Compound; Symmetry; Case; Method; Remark; Result
Hf4PdCu; Cmmm; -; r²SCAN; -; "unit-cell edge length a 4.493 Å; lattice constant b 11.27 Å; cell length c 4.493 Å"
MnS6F2; C2/m; 2D sheet, number of layers: 1; HSE06+D3; not the ground state; "average nearest-neighbor distance ⟨dNN⟩ 2.080 Å; distance between the outermost atomic planes 3.270 Å; unit-cell edge length a 3.547 Å; lattice constant b 8.943 Å"
(001)-oriented Mg2Pd4Sn3 surface; C2/m; 9.1 Å slab; SCAN+rVV10; doubtful: it includes the strain energy of another functional's geometry; surface formation energy 1.02 J m-2
CaCu7O12; Im-3; neutral Cu vacancy (6-fold site), 40-site supercell; HISS; -; density of states N(E) averaged over approximately EF ± 0.4 eV 0.156 states/eV per atom
Zn2Si2PSb3; C2; -; GGA-PBEsol; doubtful; static k value 17.4
Fe5Co3; I4/mmm; (100) surface, 5.9 Å film; GGA-PBEsol; -; surface formation energy 2.80 J m-2
CuGaAl; P4/nmm; neutral Ga vacancy, 24-site supercell; HSE03; -; density of states N(E) averaged over approximately EF ± 0.4 eV 0.301 states/eV per atom
Au3Ag; P63/mmc; neutral Ag vacancy, 24-atom cell; HSE; doubtful; density of states N(E) averaged over approximately EF ± 0.4 eV 0.196 states/eV per atom
melilite-type Ba2CuGe2O7; -; P at the O position (next to 2 Ge), substitution level 1/28; r²SCAN; -; "average distance from the dopant site to its 2 nearest neighbors 2.276 Å; per-atom volume change ΔV/V0 1.657 %"
CrGaSe3; Cc; Ni substituting for Cr, 1 in 6; rVV10; -; substitution energy 1.17 eV
PdSeI2; P-1; (010) surface, 19.0 Å film; r²SCAN; -; electron affinity χ 5.72 eV
YIrSi; Pnma; Hf at the Y position, 25% Hf-doped; vdW-DF3-opt1; -; density of states N(E) averaged over approximately EF ± 0.4 eV 0.442 states/eV per atom
(100)-oriented ZrTiZnGa surface; I-4m2; 4.1 Å slab; DFT-LDA; -; work function 3.38 eV
ZrVB4; P6/mmm; Hf at the Zr position, substitution level 1/4; HSE; -; density of states N(E) averaged over approximately EF ± 0.4 eV 0.261 states/eV per atom
(11-20)-oriented Ba2AuO2Br surface; R-3m; 4.3 Å slab; HSE; -; electron affinity χ 1.05 eV
Y6RuO12; R-3; -; r²SCAN; -; "density of states N(E) averaged over approximately EF ± 0.4 eV 0.280 states/eV per atom; spin polarization P close to the Fermi level 69.71 %; maximum spin magnetic moment on a single atom 1.316 μ_B"
RbGaP; C2/m; -; HSE; -; "unit-cell edge length a 10.63 Å; lattice constant b 3.983 Å; cell length c 8.425 Å; theoretical density 3.990 g/cm3; average nearest-neighbor distance ⟨dNN⟩ 2.701 Å; β angle of the conventional unit cell 119.7 deg"
Ga5AlP4Sb2; Pmm2; -; HSE; -; "theoretical largest gap near EF 1.022 eV; theoretical HOMO-LUMO gap 1.022 eV"
(001)-oriented Au4Al surface; P213; 13.8 Å slab; r2SCAN+SOC; -; density of states N(E) averaged over approximately EF ± 0.2 eV 0.311 states/eV per atom
(010)-oriented Ca3Mg2Ga surface; Cmmm; 16.1 Å slab; HSE; -; work function 2.97 eV
Ca5Ga; P4/mmm; -; r²SCAN; -; volume 36.5 Å³ per atom
Cd5ZnSeTe5; Cm; neutral interstitial Cu atom, 36-site supercell; HSE; -; "theoretical largest gap near EF 1.121 eV; theoretical HOMO-LUMO gap 0.000 eV"
MnCr2Se4; P-1; neutral Cr-on-Mn antisite defect, 28-site supercell; GGA-PBEsol; -; theoretical HOMO-LUMO gap 0.000 eV
Ba4CuAu2; C2/m; -; r2SCAN+SOC; -; density of states N(E) averaged over approximately EF ± 0.4 eV 0.765 states/eV per atom
Ti6PtSn2; P-62m; neutral Ti interstitial, 27-site supercell; r²SCAN; -; density of states N(E) averaged over approximately EF ± 0.4 eV 0.958 states/eV per atom
Ba4Ca5; I4/mmm; Y substituting for Ba, 1 in 12; PET-OMat-S (machine-learned potential); -; substitution energy 0.68 eV
(110)-oriented TaNb2Mn3 surface; P4/mmm; 8.6 Å slab; HSE; doubtful: it includes the strain energy of another functional's geometry; surface formation energy 1.90 J m-2
Ag10In3SnSb2; Pm; neutral In-on-Ag antisite (site 3 of 10), 32-atom cell; GGA-PBEsol; -; density of states N(E) averaged over approximately EF ± 0.4 eV 0.324 states/eV per atom
Ag7AuCuSn2; Cm; -; r²SCAN; -; volume 17.8 Å³ per atom
YCo2Ge2; Cmme; Al substituting for Co (5-fold site), 1 in 12; r2SCAN+rVV10; -; substitution energy 0.41 eV
TaV2Fe3; P4/mmm; neutral vanadium vacancy, 24-atom host supercell, chemical potentials taken from the elemental phases; r²SCAN; doubtful: the cells may be in different spin or electronic states, so their differences needn't come from the stated change; E_f 3.14 eV
NbAu4; I4/mmm; (001) surface, 10.2 Å film; HSEsol; doubtful; work function 5.14 eV